Calculated properties

r²SCAN gives boron monoarsenide (No. 216) (uniaxial tension along [100] superimposed on a constant hydrostatic pressure of 4 GPa, other stress components relaxed, stress and strain relative to the hydrostatic state) a bond distance r_B–As (bond with the largest elongation, ε$_{tensile}$ = 27.5%) of 2.236 Å, a bond distance r_B–As (bond with the largest elongation, ε$_{tensile}$ = 30%) of 2.255 Å, a bond distance r_B–As (bond with the largest elongation, ε$_{tensile}$ = 32.5%) of 2.272 Å, a bond distance r_B–As (bond with the largest elongation, ε$_{tensile}$ = 35%) of 2.290 Å and a bond distance r_B–As (bond with the largest elongation, ε$_{tensile}$ = 37.5%) of 2.302 Å.